| Compound | Symmetry | Case | Functional | Remark | Result | observed |
|---|---|---|---|---|---|---|
| tetragonal NiPd2PtSi2 | No. 115 | - | PBEsol | - | average DOS within approximately ±0.4 eV of the Fermi level 0.414 states/eV per atom | - |
| monoclinic Cd5SeTe4 | No. 8 | Li_Cd center (site 3 of 5), substitution level 1/15 | PBEsol | - | lattice constant a 7.829 angstrom; unit cell dimension b 4.522 angstrom; c-axis length 18.65 angstrom; ⟨d⟩ from the doped site to its 4 NNs 2.680 angstrom; relative variation of the volume per atom -1.330 % | - |
| rhombohedral Li2O | No. 166 | Cd_Li center, biaxial ε_∥ = +1.6% on (111), doping level 1/16 | PBE | doubtful: the moment doesn't fit the electron count, so bands are partly filled on this k-mesh | calculated width of the largest electronic gap close to E_F 2.594 eV; calculated HOMO-LUMO energy gap ΔE_HL 0.000 eV | undoped Li2O (Fm-3m): band gap 8.0 eV (single crystal) |
| monoclinic Al5GaP6 | No. 6 | V_P^{0} center (site 6 of 6), 24-site supercell, all Δμ = 0 relative to the elemental phases | PBEsol+D3(BJ) | doubtful: it includes the strain energy of another functional's geometry | formation energy E_f 4.0 eV | - |
| MnP-type AsV(001) | - | 9.4 Å thick film | PBE | - | surface formation energy 1.7 J/m2 | - |
| monoclinic O4SiSn | No. 4 | Cl_O center (site 3 of 8), substitution level 1/16 | PBE | doubtful | total spin magnetic moment of the cell 0.404 μ_B; largest atomic spin magnetic moment 0.032 μ_B | - |
| Pt2Mo-type Ni2V(100) | - | 6.2 Å thick film | LDA | - | calculated band gap E_g 0.0 eV | - |
| orthorhombic HfO4Zr | No. 50 | - | PBE | - | calculated band gap E_g 4.2 eV | - |